r2SCAN meta-GGA run on amorphous indium gallium zinc oxide with an atomic ratio of In:Ga:Zn = 1:1:4, O atom (of a hydroxyl; neighbours Zn at 2.16 Å (which has 5 O), In at 2.20 Å (6 O), In at 2.26 Å (6 O); H at 0.977 Å; 0.98 Å from the defect) at interstitial H (charge +1; as a hydroxyl; nearest metals Zn at 2.5 Å, Zn at 2.5 Å, In at 2.6 Å, Zn at 2.7 Å and In at 2.7 Å) (remark: such values missed their lab check; a learned potential made the glass; includes a lasting rearrangement of the glass) finished: ¹⁷O quadrupole coupling constant (C_Q) = -5.63 MHz, EFG asymmetry parameter η = 0.55
r2SCAN meta-GGA run on amorphous In-Ga-Zn oxide (In:Ga:Zn = 10:1:1), O atom (bonded to 3 In; 2.09 Å from the defect) at interstitial H (charge -1; as a hydroxyl; nearest metals Zn at 2.5 Å, In at 2.6 Å, In at 2.6 Å, In at 3.0 Å and In at 3.3 Å) (remark: such values missed their lab check; a learned potential made the glass; it may ionize in a larger cell; metals trap two of the electrons, and in HSE06 such forms are almost never as stable as charge +1) finished: ¹⁷O quadrupole coupling constant (C_Q) = 3.61 MHz, EFG asymmetry parameter η = 0.48
optB88-vdW//rev-vdW-DF2 run on Ta(N(CH3)2)4(NH3) adsorbed on N-terminated ε-TaN(10-11) (remark: the same calculation in rev-vdW-DF2 missed its lab check; some starts fell apart, so it may be short-lived) finished: ΔE_form (ref. Ta(s), CH4(g), NH3(g), H2(g)) = 2.78 eV
r2SCAN meta-GGA run on β-Ga2O3 (C2/m), substitutional arsenic impurity at the oxygen site, on O bonded to 3 Ga at 1.91 Å on average, magnetization 0 μB per cell at charge +3 and 1 μB per cell at charge +2, not the lowest-energy form at charge +3 (remark: it has rearranged away from the named sites; one charge is never the lowest (negative U); this method missed its lab check) finished: (2+/3+) level relative to the valence band maximum = 1.55 eV, (2+/3+) level's depth below the conduction band minimum = 1.47 eV
rev-vdW-DF2 run on Zn(C2H5)2 adsorbate on the bare Ru(0001) surface, coverage 0.63 per nm², reacted: split into ZnC2H5 (on Ru) and C2H5 (on Ru), 1 Zn-C bond opened (remark: the same calculation in r2SCAN+rVV10 missed its lab check) finished: adsorption energy of the reacted state relative to the gas-phase molecule (negative if exothermic) = -2.38 eV
rev-vdW-DF2//r2SCAN+rVV10 run on AlMeCl2 adsorbed on bare Si(100), with buckled dimers (p(2×2)), coverage 0.85 per nm², reacted: split into AlCl2 (on Si) and CH3 (on Si), 1 Al-C bond opened (remark: the same calculation in r2SCAN+rVV10 missed its lab check; counts from the monomer, though the vapour can be largely dimers; other products may be lower) finished: adsorption energy of the reacted state relative to the gas-phase molecule (negative if exothermic) = -2.36 eV
transition-state theory on HSE06-D3(BJ)//r2SCAN+rVV10 run on amorphous Al2O3 film surface with an areal OH density of 7.2/nm², reaction GaCl3 → GaCl2* + Cl*, 1.11 nm² supercell, gas pressure 10 Pa (remark: r2SCAN+rVV10 missed its lab check on sticking probabilities; a higher saddle may lie on the way; includes a surface proton's move; one patch of a glass that a learned potential made; other bonds change too; the slab has a lower form) finished: lg(k/s⁻¹) for the reaction starting from the adsorbed state, 250 °C = 7.3
r2SCAN molecular dynamics run on rearranged form of amorphous SiO2 with F, one impact of a neutral 50 eV Ar atom, incident along the normal, aimed at a point 0.1 Å from the middle of the widest gap between the top atoms, on a line that passes 1.84 Å from F 0.5 Å below the top and 1.56 Å from O 1.2 Å below the top, slab at 0 K, depths below the host's highest atom, negative above it (remark: one trajectory, not a mean; a learned potential made the glass) finished: projectile nearest-neighbour distance after 0.8 fs = 3.25 Å, projectile nearest-neighbour distance after 5 fs = 2.74 Å, projectile nearest-neighbour distance after 9.2 fs = 2.30 Å, projectile nearest-neighbour distance after 13.5 fs = 2.02 Å, projectile nearest-neighbour distance after 17.9 fs = 1.86 Å, projectile nearest-neighbour distance after 22.5 fs = 1.95 Å
r2SCAN+rVV10 run on β-Si3N4(0001) with surface group densities of 6.0 nm⁻² (OH) and 6.0 nm⁻² (NH), inhibitor layer of bis(dimethylamino)dimethylsilane (bound by SiMe2(NMe2)2 + H* → SiC4H12N* + C2H7N), 1.50 nm² slab cell, inhibitor loading 0.7 molecules/nm² (remark: the slab has a lower form) finished: mean silicon-oxygen bond length to the surface = 1.66 Å, mean fragment charge (Bader) for the largest adsorbed piece of a molecule = 0.90 e, change in the cell's dipole moment from the uninhibited surface (positive if its positive end points outward) = 0.62 e Å
transition-state theory on rev-vdW-DF2//r2SCAN+rVV10 run on bare TiN(100), reaction [C2H3O2]* + TiCl4 → Cl* + [C2H3O2]TiCl3* at a full inhibitor layer of acetic acid (bound by AcOH → C2H3O2* + ½ H2; 5.6 per nm²), 1.78 nm² cell, gas at 10 Pa (remark: not checked against measurements; an unconfirmed saddle; with estimated vibrations) finished: log10 of the reverse rate constant in s⁻¹ at 250 °C = 11.4
r2SCAN meta-GGA run on In2O3 (amorphous), 72 In atoms, non-defective cell, melt-quench realization 2 (remark: not checked against measurements; a learned potential made the glass) finished: site-averaged In 1s binding energy shift ΔEB neglecting final-state effects for the 41 atoms with a first coordination shell of 5 O, relative to the overall In average = 0.07 eV, site-averaged In 1s binding energy shift ΔEB neglecting final-state effects for the 28 atoms with a first coordination shell of 6 O, relative to the overall In average = -0.12 eV
HSE06 ΔSCF on r2SCAN+rVV10 geometries run on H-terminated Ge(100)-(2×1) (one H per dimer atom), Mo atom (in ClMoO2; bonded to 2 O and Cl, and to Ge of the surface) of the adsorbed product of the step Ge-H* + MoO2Cl2 → Ge-MoO2Cl* + HCl, surface coverage 0.78 nm⁻² (remark: its lab check passed, but had no case like this; its calibration, in a metal, may not carry over; the product may have lower forms; less sure, as electrons probably drifted into a level that the hole pulls down; less sure for a transition metal in a compound) finished: BE(Mo 3d5/2) relative to E_vac of the surface prior to adsorption (single-line experimental calibration) = 235.75 eV
rev-vdW-DF2 run on BHF2(ads) on Mo(321) (remark: this method missed its lab check) finished: binding energy to the surface (negative if bound) = -1.19 eV, formation energy w.r.t. HF(g) + BH3(g) + H2(g) = -4.14 eV
GGA-PBEsol run on 4H-SiC, substitutional tin impurity at the silicon site, 4H, hexagonal silicon site, neutral charge state (remark: from a small supercell, whose images affect the defect strongly) finished: on-site force constant of Sn along the softest direction = 23.8 eV/Å², on-site force constant of Sn along the intermediate principal axis = 24.5 eV/Å², on-site spring constant k_max of tin in the direction of greatest stiffness = 24.5 eV/Å²
HSE06 hybrid DFT run on zinc-blende InSb, magnesium interstitial, each chemical potential set to the energy per atom of the pure element (remark: an unsure finite-size correction; a lower state may be missing; not checked against measurements) finished: formation energy for EF in the middle of the band gap = 0.15 eV, most stable charge state with the Fermi level at midgap = 2 e, formation energy (charge +2, Fermi level at VBM) = -0.21 eV
DFT-LDA run on magnesium-doped wurtzite ZnO, 25% of cation sites, column-ordered along the c direction, fully relaxed Zn36Mg12O48 supercell (remark: the same calculation in r2SCAN+rVV10 missed its lab check) finished: ε∞ perpendicular to c = 4.20, ion-clamped dielectric constant parallel to c = 4.29
r2SCAN+rVV10 run on bare (111) face of copper, RuO4 adsorbed on a full inhibitor layer of hexafluoroacetylacetone (enol) (bound by Hhfac → C5HO2F6* + ½ H2; 2.7 per nm²), less one molecule per cell,, 1.48 nm² supercell (remark: not checked against measurements) finished: adsorption energy of the intact molecule, negative when bound = -3.76 eV
r2SCAN ΔSCF run on amorphous InGaZnO4 of low density (5.53 g/cm³), O atom (neighbours Ga at 1.80 Å (which has 3 O), Ga at 1.96 Å (4 O), Zn at 2.13 Å (5 O); 2.98 Å from the defect) at an O vacancy holding one H (charge -1; as H on metal; the missing O was bonded to 2 In, 1 Ga and 1 Zn; nearest metals Zn at 1.9 Å, Ga at 2.0 Å, In at 2.6 Å, In at 2.8 Å and Ga at 3.2 Å) (remark: not checked against measurements; a learned potential made the glass; metals trap two of the electrons, and in HSE06 such forms are almost never as stable as charge +1; without the cell's charged background, about 0.2 eV higher per unit of positive charge) finished: O 1s core-level shift (CLS) from the mean O binding energy in the pristine film = -0.30 eV
RPBE-D3//r2SCAN+rVV10 run on NH3 on AlN(0001) with F:top-Al = 3:4, not dissociated, surface concentration 1.00E14 cm-2 (remark: not checked against measurements; the slab has an unscreened polarization field; a bond of the surface opens) finished: ΔE_ads (negative means binding) = -2.62 eV
CCSD(T)//ωB97X-D3(BJ) run on gas-phase dissociative ionization e⁻ + Si(iPr)F2 → Si(iPr)F⁺ + F + 2 e⁻ (remark: not checked against measurements) finished: Eth (thermochemical, 0 K) = 13.57 eV
PBEsol ΔSCF on r2SCAN+rVV10 geometries run on p(2×2)-O/Ir(111) (0.25 ML, fcc hollow), C atom (in C9H15Pt; bonded to 2 H and C, and to Ir of the surface) of the adsorbed product of the step Pt(MeCp)Me3 → C9H15Pt* + H* (Pt(MeCp)Me3 dissociates at a C-H bond of the ring's methyl), surface coverage 0.98 nm⁻² (remark: its lab check passed, but had no case like this; the product may have lower forms) finished: C 1s BE (vs. EF, one-point calibration to experiment) = 283.70 eV
RPBE//rev-vdW-DF2 run on MoOI2_ads → MoOI_ads + I_ads on silicon-terminated tetragonal MoSi2(112) (remark: the surface itself rearranges; no saddle, as the path falls straight to the products; the top lies below the separated reactants or products) finished: E_max(proposed path) − E(adsorbed reactant) = -0.28 eV
GGA-PBEsol run on Ga substituting for Al at the Σ5 (210)[001] symmetric tilt grain boundary in fcc Al, one Ga atom per 0.18 nm² of boundary, pulled along its normal at 0 K with the lateral lattice held, 32-site bicrystal 4.0 Å across at its narrowest with boundaries 15 Å apart, strain counted from the clean bicrystal's length, tension positive finished: normal stress σ at a strain of 0% = 0.6 GPa, normal stress σ at a strain of 3% = 3.4 GPa, normal stress σ at a strain of 6% = 5.6 GPa, normal stress σ at a strain of 9% = 7.4 GPa, normal stress σ at a strain of 12% = 8.2 GPa, normal stress σ at a strain of 15% = 8.8 GPa
r2SCAN+rVV10//rev-vdW-DF2 run on adsorbed CHCCH on the Si-terminated (111) surface of CoSi2 at a preadsorbed Si coverage of 16.1 atoms nm⁻², surface cell area 1.12 nm² (remark: the same calculation in rev-vdW-DF2 missed its lab check on clean surfaces) finished: formation energy (reference species: CH4(g), H2(g)) = 4.79 eV, ΔE_ads relative to the clean surface (positive = weaker adsorption) = 0.33 eV
r2SCAN+rVV10 run on bare Co(0001), reaction BuPO3H2 → C4H10O3P* + H* (by C-H scission; BuPO3H2 = butylphosphonic acid), 1.47 nm² cell (remark: this method missed its lab check on barriers) finished: ETS − EIS, with the adsorbed state as initial state (IS) = 1.23 eV, transition-state energy referenced to the reactants at infinite separation = -0.52 eV
HSE06 hybrid DFT run on Te-I, boron interstitial (remark: an unsure finite-size correction; a lower state may be missing; a charge may not be stable; unreliable, as a larger cell changes the relaxation energy greatly; this method missed its lab check on levels) finished: dFC (hole capture, initial charge state -1) = 0.21 eV, mean energy of the phonons coupled to hole capture by a centre of charge -1 = 13 meV
HSE06 on r2SCAN+rVV10 geometries run on barium-doped ZrO2 in the polar Pca2_1 phase, Ba on 3.12% of cation sites with compensating V_O on 1.56% of O sites, (111) thin film, in-plane biaxial strain -2%, one Zr31BaO63 quasirandom supercell, homogeneous ferroelectric switching along the polar/spacer layer-exchange path (remark: not checked against measurements) finished: energy barrier for polarization reversal = 36.2 meV per formula unit
RPBE on r2SCAN geometries run on Al3Sc (Pm-3m), substitutional gallium impurity at the scandium site, element-rich limits at μi = μi(pure element) or where a vacancy formation energy reaches zero, other compounds neglected (remark: not checked against measurements) finished: defect formation energy of dissolved Ga, Al-rich chemical potentials, bulk Ga reference = 0.76 eV, defect formation energy of dissolved Ga, Sc-rich chemical potentials, bulk Ga reference = 2.51 eV
HSE06-D3(BJ)//r2SCAN+rVV10 run on Si0.5Ge0.5(100)-(2×1), with one H on each dimer atom, etch step (*Ge)(*GeH)(*Si)Si(OH) + H2O(g) → (*GeH)(*Si)Si(OH)2 + *GeH (H2O breaking the Si-Ge back bond), at the Si that starts bonded to O at 1.66, Si at 2.36, Ge at 2.40 and Ge at 2.47 Å, whose 2.40 Å bond breaks, 1.22 nm² cell (remark: r2SCAN+rVV10 missed its lab check on barriers; one random arrangement of the alloy) finished: E(TS) − E(adsorbed reactants) = 1.57 eV, ΔE‡ measured from the separated reactants = 1.07 eV, energy barrier for the reverse reaction = 1.12 eV
ωB97M-V//r2SCAN+rVV10 run on fluorinated m-ZrO2(-111) (18.0 F/nm²) with adsorbed BCl3, not dissociated, surface concentration 0.75E14 cm-2 (remark: not checked against measurements; the surface is metastable, as it has a lower form; a bond of the surface opens) finished: ΔE_ads (negative means binding) = -0.50 eV
HSE06+D3(BJ)//r2SCAN+rVV10 run on a 2-atom Al cluster on bare monoclinic HfO2(-111), lowest form found, unreacted with the surface (remark: the same calculation in r2SCAN+rVV10 missed its lab check) finished: per-atom atomisation energy of the adsorbed cluster into gas-phase atoms, leaving the clean slab = 2.52 eV
r2SCAN meta-GGA run on YSi (Cmcm), vacancy on the silicon sublattice (remark: not checked against measurements; uses lower magnetic states in which it wasn't relaxed) finished: pressure derivative of the migration enthalpy, ∂Hm/∂p, for hops along c = -0.3 Å^3, harmonic TST attempt frequency (Vineyard) for hops along c = 27 THz, absolute value of the imaginary vibrational frequency at the transition state for the jump along the c axis = 4.7 THz